Computed values

indium-doped wurtzite GaN (8.33% of cation sites), (0001) film, +2% biaxial strain, Ga44In4N48 SQS cell, homogeneous polarization switching via the h-BN-like structure by GGA-PBEsol (remark: the same calculation in r2SCAN+rVV10 missed its lab check; real films switch at far lower fields) → intrinsic coercive field from the path's steepest slope (forward) 36.0 MV/cm, intrinsic coercive field from the path's steepest slope (backward) 36.0 MV/cm
hydroxylated m-HfO2(-111) with 2.3 terminal and 2.3 bridging OH per nm², reaction O-H* + SiH(NMe2)3 → O-SiH(NMe2)2* + HNMe2 (first ligand exchange), computational cell spanning 1.31 nm^2 by rev-vdW-DF2//r²SCAN+rVV10 (remark: r2SCAN+rVV10 missed its lab check on barriers; a higher saddle may lie on the way; includes a rearrangement after desorption) → overall barrier (largest rise from any state to a later one, desorption included) 0.48 eV
tetragonal GeO2, nearest-neighbor Al_Ge–V_O pair, charge 0, spin 1/2, about C2v symmetry, nucleus: Ge with 5 O at 1.83 to 1.90 Å, with the most spin, mean of 2 alike by PBEsol on HSE06 geometries (remark: this charge is never the stable one) → quadrupole coupling eQVzz/h of ⁷³Ge 17.4 MHz, net spin on the atom (in its Voronoi cell) 0.202 electrons
α-cristobalite SiO2(101) with 4.9 F per nm², ligand transfer F* + SnCl4 → Cl* + SnFCl3, which hands Cl to a top Si atom (originally bonded to 3 O and 1 F), 1.63 nm² cell by r²SCAN+rVV10 → Bader charge of the reacting Si atom at the transition state 3.31 e, Bader charge of the reacting F atom at the transition state -0.82 e, Bader charge of the reacting Sn atom at the transition state 2.19 e, Bader charge of the reacting Cl atom at the transition state -0.65 e
HfZrO4 (Pc), C on O's site next to La on Zr's site, polar orthorhombic phase, Hf and Zr in alternate (001) planes, charge 0, spin 1/2, on the O site with 1 Hf and 2 Zr at a mean 2.11 Å, about C1 symmetry, nucleus: Hf with 6 O at 1.99 to 2.28 Å and 1 C at 2.16 Å, 2.16 Å from the atom with the most spin by PBEsol on HSE06 geometries → net spin on the atom (in its Voronoi cell) -0.001 electrons
AbbA BaC-stacked antiparallel heterobilayer of MgCl2 on GaS, sites labeled bottom to top, uppercase for anions and lowercase for cations, strained to the same lattice parameter by rev-vdW-DF2 (remark: not checked against measurements) → interlayer spacing between the facing atomic planes 3.154 Å, electrostatic potential step (vacuum above minus below) 93.9 mV, interlayer shear mode of rigid layers 17.5 cm-1, interlayer breathing mode of rigid layers 37.6 cm-1
amorphous InGaZnO4, O atom (bonded to 3 In and 1 Ga; 3.56 Å from the defect) at an O vacancy with one H 2.6 Å away (charge -1; as H on metal; the missing O was bonded to 1 In, 1 Ga and 1 Zn; the metals nearest to the vacant site are In at 1.5 Å, Ga at 1.6 Å, Ga at 2.6 Å, Ga at 3.5 Å and Ga at 3.6 Å) by HSE06 on r²SCAN geometries (remark: such values missed their lab check; a learned potential made the glass; the structure isn't a minimum in HSE06; metals trap two of the electrons, and in HSE06 such forms are almost never as stable as charge +1) → quadrupole coupling C_Q of ¹⁷O -2.39 MHz
interstitial H near the interface of nitrided SiO2 on Si(110), interface 1, 9.4 Å deep in Si, 2 bonded Si neighbours when charged +1, 1 when charged -1 by HSE (remark: one site in one model; its depth differs with its charge; this method missed its lab check) → transition level above valence band of Si (+1/-1) 0.80 eV, transition level below conduction band of Si (+1/-1) 0.32 eV, transition level above valence band of amorphous SiO2 (+1/-1) 4.27 eV, transition level below conduction band of amorphous SiO2 (+1/-1) 3.20 eV
reaction Al(N(CH3)2)(EtCp)* → Al(N(CH3)2)* + (EtCp)* on Al-terminated Ni2Al3(10-11) by harmonic transition-state theory on RPBE//rev-vdW-DF2 → log10 of the forward rate constant in s⁻¹ (200 °C) 6.5, log10 of the forward rate constant in s⁻¹ (300 °C) 7.6, log10 of the forward rate constant in s⁻¹ (400 °C) 8.4, log10 of the backward rate constant in s⁻¹ (300 °C, per site at unit coverages) 5.5
wurtzite AlN (P63mc), Mg on Al's site next to Zr on Al's site, charge +1, spin 1/2, about Cs symmetry, nucleus: N with 3 Al at 1.91 Å and 1 Mg at 2.18 Å, with the most spin by r²SCAN on HSE06 geometries → quadrupole coupling eQVzz/h of ¹⁴N 4.18 MHz, net spin on the atom (in its Voronoi cell) 0.541 electrons
one Cl atom on free-standing monolayer h-BN with a four-atom hole (one N and its three neighbours) whose 6 rim atoms are replaced by O by RPBE-D3(0) on r²SCAN+rVV10 geometries (remark: barely checked against measurements; a site away from the opening is lower) → binding energy (at its deepest site, against the free atom, positive if bound) 0.32 eV, energy relative to ½ Cl2 (at its deepest site) 0.98 eV, energy relative to an adatom on the pristine sheet (at its deepest site) 0.30 eV
α-AlF3(11-20), reaction AlI2* + F* → Al vacancy + AlFI2(g) at a top Al atom (originally bonded to 5 F), 1.39 nm² cell by rev-vdW-DF2//r²SCAN+rVV10 (remark: not checked against measurements; a state may be metastable) → desorption energy of the etch product 2.88 eV
HfSiO4 (I41/amd), Ti on Hf's site next to a vacancy of Hf, charge -1, spin 1/2, about C1 symmetry, nucleus: O with 1 Si at 1.63 Å and 2 Hf at 2.11 to 2.33 Å, 2.69 Å from the atom with the most spin by PBEsol on HSE06 geometries (remark: this charge is never the stable one) → isotropic ¹⁷O hyperfine coupling a -5.58 MHz, axial ¹⁷O hyperfine coupling b (A∥ = a + 2b) -9.70 MHz, quadrupole coupling eQVzz/h of ¹⁷O 2.72 MHz, net spin on the atom (in its Voronoi cell) 0.059 electrons
F⁻-mediated scission of the Si-Si σ bond in SiH3-SiH3 in water (cluster model of silicon), associative pathway, 2 additional explicit waters, etchant concentration 1 mol/L by ωB97M-V/SMD//B3LYP-D4 (remark: this method missed its lab check) → electronic energy of the product complex relative to the separated reactants -99.9 kJ/mol
amorphous In-Zn oxide (In:Zn = 1:5), O atom (neighbours Zn at 1.89 Å (which has 4 O), Zn at 1.95 Å (4 O), Zn at 1.97 Å (4 O), Zn at 2.07 Å (4 O); 3.86 Å from the defect) at an O vacancy (charge 0; the missing O was bonded to 2 In and 2 Zn; nearest metals In at 1.5 Å, Zn at 2.0 Å, In at 2.5 Å, Zn at 2.5 Å and Zn at 3.3 Å) by LAK with a full core hole on r²SCAN geometries (remark: such values missed their lab check; a learned potential made the glass; includes a lasting rearrangement of the glass) → shift of the onset of the O K-edge absorption (relative to the same atom without the defect) 0.45 eV, shift of the centroid of the O K-edge absorption (relative to the same atom without the defect) -0.13 eV
RhAl growth by thermal ALD ([RhCl(CO)2]2 → Al(CH3)3 → H2) on RhAl(110) with mixed Al/Rh termination, doses: 10 Pa for 2 s then 100 Pa for 10 s then 100 Pa for 10 s, with 5 s purges by a mean-field microkinetic model on rev-vdW-DF2 (worse than guessing on published processes) (remark: this model missed its lab check; growth from the precursor alone may be false; the model has no sink for the precursor's carbon, so any that stays limits growth; unlimited, CVD-like growth from an endless supply of gas; the amount may depend on the film's assumed reach) → net Al growth per cycle (400 °C) 200 atoms/nm², net Rh growth per cycle (400 °C) 200 atoms/nm²
pyrrole adsorbed on Si(111), with one H on each top Si atom, molecular adsorbate, areal density 0.87 nm⁻² by RPBE-D3//r²SCAN+rVV10 (remark: not checked against measurements) → adsorption energy (negative if bound) -0.32 eV
reconstructed, unterminated β-Si3N4(0001) slab, one impact of a neutral 15 eV Ar atom, 0° incidence, targeted 0.1 Å from the highest atom, which is N, passing 0.10 Å from N level with the top and 1.47 Å from Si 0.6 Å under the top, 0 K slab, z positive into the surface from the host's highest atom by r²SCAN molecular dynamics (remark: one trajectory, not a mean) → kinetic energy of the slab (at 1.3 fs) 0.00 eV, kinetic energy of the slab (at 8.9 fs) 0.00 eV, kinetic energy of the slab (at 16.8 fs) 0.12 eV, kinetic energy of the slab (at 25.9 fs) 2.91 eV, kinetic energy of the slab (at 50.4 fs) 4.09 eV, kinetic energy of the slab (at 92.4 fs) 4.57 eV
hexagonal NTa (P-62m), Al diffusion via vacancies, substitutional on the Ta site, paired with V_Ta by r²SCAN → Bader charge of Al (in the lowest state) 2.51 e, magnetic moment of Al (in the lowest state) 0 μB, relaxation volume (in the lowest state) -6.9 Å³, shortest Al-N distance (in the lowest state) 2.11 Å
HfO2 (polar orthorhombic, No. 29) doped with Al on 6.25% of cation sites and H on 3.12% of anion sites, stress-free, one SQS (Hf30Al2O62H2), homogeneous switching, polar layers become spacers and spacers become polar by r²SCAN+rVV10 (remark: another path to the same state is lower) → volume per cation site (at the transition state) 34.63 Å³, calculated band gap (at the transition state) 5.0 eV
a Ga vacancy near the interface of pseudomorphic Al0.25Ga0.75N on GaN(0001), 4.2 Å into the GaN from interface 2, the N face, (000-1), of GaN against Al0.25Ga0.75N, at a site bonded to 4 N by HISS (remark: one site in one model; the defect moves or rebonds away from this site; includes a wider rearrangement of the stack; a broken-symmetry spin state; the same calculation in HSE06 missed its lab check) → effective correlation energy U (charge +2) -1.23 eV
O-decorated V_N near the interface between Al2O3 and GaN(0001), in the GaN, 6.2 Å away from interface 2 with Al2O3, nitrogen face (000-1) by HSE (remark: one site in one model) → net spin moment (charge state +1) 0.00 μB, length of the O atom's shortest bond, to Ga (charge state +1) 2.024 Å, intrinsic atomic orbital (IAO) charge of the O atom (charge state +1) -0.70 e
H interstitial in an amorphous Ga-Zn mixed oxide (Ga:Zn = 1:5 by moles of metal), N = 150 atoms, sample 7 by r²SCAN + transition-state theory (remark: a learned potential made the glass; not checked against measurements) → ratio of the proton's diffusivity to the deuteron's (at 100 °C) 3.0
the gas-phase dissociation Mo(vtms)(CO)5⁺ → Mo(vtms)(CO)4 + CO⁺, vtms: vinyltrimethylsilane by ωB97M-V//ωB97X-D3(BJ) (remark: not checked against measurements; far from the other functionals; a structure keeps a stray imaginary mode) → dissociation energy at 0 K 8.12 eV
heavily doped InSb (F-43m) with 3.12% substitution of In by Zn ([Zn] = 4.5×10²⁰ cm⁻³), periodically repeated neutral impurity, at the pure host's r2SCAN+rVV10 lattice constants, SOC not included by TASK on r²SCAN geometries (remark: the same calculation in HSE06 missed its lab check) → calculated change in the band gap on doping (between the host-like band edges) 0.004 eV
non-crystalline In–Ga–Zn oxide with [In]:[Ga]:[Zn] = 2:1:1, Zn atom (bonded to 4 O; 2.71 Å from the defect) at interstitial H (charge -1; as a hydroxyl; nearest metals Ga at 2.4 Å, In at 2.5 Å, Ga at 2.7 Å, Zn at 2.7 Å and In at 2.7 Å) by r²SCAN (remark: not checked against measurements; a learned potential made the glass; metals trap two of the electrons, and in HSE06 such forms are almost never as stable as charge +1; includes a lasting rearrangement of the glass; without the cell's charged background, about 0.2 eV higher per unit of positive charge; with the core hole its sign may differ) → initial-state Zn 1s binding-energy shift (relative to its element's mean in the defect-free film) 0.39 eV, initial-state Zn 1s binding-energy shift (relative to the same atom without the defect) -0.10 eV
hydroxylated monoclinic ZrO2(-111), with 4.5 bridging OH per nm², reaction O-Ti(NMe2)3* + H2O → O-Ti(NMe2)2(OH)* + HNMe2 (co-reactant's ligand exchange; following O-H* + Ti(NMe2)4 → O-Ti(NMe2)3* + HNMe2; the grafted Ti is bonded to two O of the surface), 1.33 nm² cell by transition-state theory on r²SCAN+rVV10 (remark: this method missed its lab check on barriers; a higher saddle may lie on the way; a lower path may exist; the barrier may be largely the molecule's release from another site) → log10 of the rate of crossing the barrier in s⁻¹ (from the gas at 1 Torr, per free site, 300 °C) -0.1, log10 of the rate of crossing the barrier in s⁻¹ (from the gas at 1 Torr, per free site, 400 °C) 0.1, log10 of the rate constant of crossing the barrier in s⁻¹ (from the adsorbed state, 100 °C) -5.2, log10 of the rate constant of crossing the barrier in s⁻¹ (from the adsorbed state, 200 °C) -1.5, log10 of the rate constant of crossing the barrier in s⁻¹ (from the adsorbed state, 300 °C) 0.9, log10 of the rate constant of crossing the barrier in s⁻¹ (from the adsorbed state, 400 °C) 2.7
N2H4* dissociation into NH2NH* + H* on the Mo(321) surface at an acac coverage of 1.8 nm⁻², 1.67 nm² cell, acac: acetylacetonate by harmonic transition-state theory on optB88-vdW//rev-vdW-DF2 (remark: the same calculation in rev-vdW-DF2 missed its lab check on clean surfaces' barriers; the layer has a lower arrangement that the search missed) → log10 of the forward rate constant in s⁻¹ (200 °C) 8.2, log10 of the forward rate constant in s⁻¹ (300 °C) 9.0, log10 of the forward rate constant in s⁻¹ (400 °C) 9.6, log10 of the backward rate constant in s⁻¹ (300 °C, per site at unit coverages) -1.5
W_Al substitution at the CSL Σ7 (321)[-111] symmetric tilt boundary in RuAl (CsCl structure), area per solute atom of 1.00 nm² by RPBE (remark: not checked against measurements) → segregation energy from a substitutional site in bulk RuAl (negative if bound) (most stable site) 0.19 eV
pristine (10-10) surface of wurtzite ZnO, ordered monolayer of the sulfonic acid C8H18O3S (R-SO3H → RSO3* + H*, R = octyl, H* on a surface anion), surface density 3.98 molecules per nm², 2 in each cell by rev-vdW-DF2 (remark: not checked against measurements) → reaction energy per molecule (from the uncoated surface and the gas, negative if favourable) -3.10 eV, reaction energy per area (from the uncoated surface and the gas, negative if favourable) -12.3 eV/nm²
hexagonal La2O3 (P-3m1), nearest-neighbor Ge_La–Si_La pair, charge -1, spin 1/2, about C1 symmetry, nucleus: La with 7 O at 2.39 to 2.88 Å, 3.48 Å from the atom with the most spin by HSE (remark: this charge is never the stable one; the isotropic part lacks core polarization) → principal ¹³⁹La hyperfine value (smallest in size) 50.5 MHz, principal ¹³⁹La hyperfine value (middle in size) 51.2 MHz, principal ¹³⁹La hyperfine value (largest in size) 88.7 MHz
the aqueous equilibrium [Pb(C4H5O6)(H2O)4]⁺ ⇌ [Pb(C4H4O6)(H2O)] + 3 H2O + H⁺, ligand, in any protonation state: L-tartrate by ωB97M-V/SMD//B3LYP-D4 with no outer waters and a literature proton hydration energy (remark: this method missed its lab check; the method's mean absolute error on like measurements is 4.1 log units) → pKa at 25 °C -3.5, standard Gibbs energy of reaction at 25 °C -20.0 kJ/mol